DFT results

Hf₅Si₃ (P6₃/mcm) by r²SCAN → highest phonon energy ħω_max 47 meV